| Compound | Symmetry | Theory | Result | experiment |
|---|---|---|---|---|
| kyanite (Al2SiO5) | P-1, No. 2 | DFT-r2SCAN | mass density 3.67 g/cm³; energy relative to the most stable decomposition products -6 meV per atom; cohesive energy (E_coh) 6.46 eV/atom | density 3.68 g/cm³ (kyanite, mean specific gravity of gem material) |
| Y2GeTe4 | P4/mmm, No. 123 | r²SCAN+rVV10 | total magnetic moment per atom 0.0 μ_B/atom | - |
| rhodium vanadium oxide RhVO4 | Cmmm, No. 65 | DFT-r2SCAN | total magnetic moment per atom 0.0 μ_B/atom | - |
| Zr2CI2 | R-3m, No. 166 | rev-vdW-DF2 | total magnetic moment per atom 0.0 μ_B/atom | - |